{"formula": "amorphous InGaZnO4 of low density (5.53 g/cm³)", "case": "Ga atom (bonded to 4 O at 1.83 to 1.92 Å), defect-free, quenched sample 6", "xc": "r2SCAN meta-GGA", "remark": "such values missed their lab check; a learned potential made the glass", "C_Q(⁷¹Ga) [MHz]": 21.9, "electric field gradient asymmetry parameter": 0.33}
{"formula": "amorphous Ga2O3", "case": "Ga atom (bonded to 4 O; 3.65 Å from the defect) at interstitial H (charge +1; as a hydroxyl; nearest metals Ga at 2.4 Å, Ga at 2.5 Å, Ga at 3.0 Å, Ga at 3.3 Å and Ga at 3.4 Å)", "xc": "HSE06 on r²SCAN geometries", "remark": "such values missed their lab check; a learned potential made the glass", "C_Q(⁷¹Ga) [MHz]": 21.5}